ScFe6Sn6 in P6/mmm, (0001) surface; RPBE; DFT-RPBE adsorption energy E_ads of H: -0.41 eV; ΔE_OH* (RPBE): 0.11 eV; H adsorption energy minus OH adsorption energy (RPBE): -0.53 eV
Cu3O2 in R-3m; r²SCAN (remark: with most of the surface rearranged); Wulff shape elongation: 1; equilibrium morphology flatness: 1; relative area of the most exposed facet family in the Wulff construction: 64 %; mean surface energy of the equilibrium morphology: 0.325 J/m²; E_f of a 5 nm nanoparticle: -0.452 eV/atom; equilibrium morphology sphericity: 0.85
Ga4SnSb2Se in I-42m, P incorporated on the Se sublattice; a hydrogen-like model (on r2SCAN+rVV10's band mass) (remark: a hydrogen-like estimate); acceptor CTL w.r.t. VBM: 0.02 eV; deepest defect energy level (above the VBM or below the CBM, whichever is closer): 0.02 eV
Hg2ZnTe3 in Cc; r²SCAN; E_form: -0.32 eV/atom
LaSbS3 in P21/c; r²SCAN; theoretical E_gap: 1.37 eV
NaV4O8 in Cm; r2SCAN+U; incompressibility: 100 GPa
Tb2SnSe4 in P2/m; r2SCAN+rVV10; mass per unit volume: 6.18 g/cm3; decomposition energy ΔE_d (compound minus competing phases): 64 meV/atom
NaNbO3 in R3c; DD-r2SCANH with spin-orbit coupling; bandgap difference (lowest direct − fundamental, DD-r2SCANH): 0.00 eV
CsAs3O8 in C2/c; HSE06; E_form: -1.36 eV/atom
Sr8Cr7O28(SeO4) in P1; r²SCAN; mass per unit volume: 3.99 g/cm3; decomposition energy ΔE_d (compound minus competing phases): 0 meV/atom; cohesive energy: 5.22 eV/atom
DyCo2Ge2 in I4/mmm, (001) surface; r²SCAN; work function φ: 2.90 eV
Y18Cu6ZrSi5S42(11-20) in R3; r²SCAN; surface formation energy: 0.67 J/m²
Pd13Zn3 in Amm2; r²SCAN; volume: 14.7 Å^3/atom
Ba8Bi4O17 in Cm, (40-1) surface; r²SCAN (remark: may be polar); surface formation energy: 0.63 J/m²
K2Pt3O8 in C2/m; r²SCAN (remark: the magnetic order is undecided); maximum on-site magnetic moment: 0.22 μ_B; magnetisation μ_0M: 0.00 T; absolute spin polarisation at the Fermi level: 0.00 %; lowest energy among non-FM spin configurations, referenced to FM: 0.0 meV per magnetic atom
Zr4MoC5 in R-3m, interstitial S atom; r²SCAN (remark: with one C atom pushed out of its site); relaxation volume of one S interstitial: 29.1 Å^3
Sr2SiSe4 in P21/c; HSE06; theoretical E_gap: 3.23 eV
rutile GeO2 in P42/mnm; G0W0@r2SCAN, before the exciton; theoretical fundamental gap from G0W0 without electron–hole interaction: 4.40 eV
ZrAl8C7(10-14) in R-3m; r²SCAN (remark: on (10−14), next to Al); E_a(H2(g) dissociative adsorption, r2SCAN): 0.273 eV; r2SCAN H2* dissociation barrier: 0.37 eV; transition-state (TS) energy for H2 splitting at the r2SCAN level: 0.27 eV
Ag2CdSnSe2S2 in C2, interstitial Ni; the study of a defect (r2SCAN+rVV10, against HSE06's band edges); mid-gap defect formation energy in the most favourable chemical-potential limit: 1.93 eV; energy to form the interstitial from its elemental reservoir at a mid-gap Fermi level: 0.90 eV
ZnIn2SnP4 in I-4, (001) surface; r2SCAN+rVV10; surface formation energy: 1.03 J/m²
La3CuSiSe7 in P63; r²SCAN; theoretical E_gap: 1.81 eV
La3Ta2N6 in I4/mmm, neutral N vacancy, N-rich; r²SCAN; energy of formation: 3.30 eV
Cd3Te2S in P3m1, start: r²SCAN; G0W0@r2SCAN; smallest vertical quasi-particle gap at the G₀W₀ level with an r²SCAN reference: 1.22 eV; E_g,dir − E_g (G0W0 on r2SCAN): 0.00 eV